Simulation summary

We ran vdW-DF-cx on PbGe4Te4Se (R3m) and found that its density is 6.66 g/cm³ and its energy above competing phases is 14 meV/atom. When Ni4GeSi3 (P21/m) is calculated with r²SCAN, the density is 6.64 g/cm³, the energy above competing phases is 23 meV/atom, the cohesive energy is 4.97 eV/atom and the states at Fermi level is 0.26 per eV per atom. We ran r²SCAN on CaMgS2 (P3m1) and found that its density is 2.27 g/cm³, its energy above competing phases is 138 meV/atom and its cohesive energy is 4.36 eV/atom. When Mo8NbY7F48 (P-1) is calculated with r²SCAN+U, the density is 3.67 g/cm³ and the energy above competing phases is 62 meV/atom. When Rb16Hg7TiF32 (P4/mmm) is calculated with r²SCAN0, the density is 4.85 g/cm³ and the energy above competing phases is 71 meV/atom. We ran r²SCAN+rVV10 on MgCuNaTe2 (P2/m) and found that its density is 4.72 g/cm³ and its cohesive energy is 3.17 eV/atom. We ran r²SCAN+rVV10 on Ga2Zn3La3 (Cmcm) and found that its density is 6.70 g/cm³, its energy above competing phases is 25 meV/atom, its cohesive energy is 3.50 eV/atom and its states at Fermi level is 0.59 per eV per atom. When NbLi7O6 (R3) is calculated with r²SCAN, the density is 3.08 g/cm³, the energy above competing phases is 39 meV/atom and the cohesive energy is 4.79 eV/atom. We ran r²SCANh on AlPtSc (Pnma) and found that its density is 8.50 g/cm³ and its energy above competing phases is -94 meV/atom. When SnGeTe3 (P-31m) is calculated with r²SCAN, the density is 5.71 g/cm³, the energy above competing phases is -21 meV/atom, the cohesive energy is 2.95 eV/atom and the states at Fermi level is 0.47 per eV per atom. When Ti4LiN4 (I4/m) is calculated with r²SCAN, the density is 4.46 g/cm³, the energy above competing phases is 54 meV/atom, the cohesive energy is 6.06 eV/atom and the states at Fermi level is 0.35 per eV per atom. We ran r²SCAN on Co2ThGe2 (I4/mmm) (no spin) and found that its density is 10.00 g/cm³, its cohesive energy is 5.12 eV/atom and its states at Fermi level is 1.019 per eV per atom.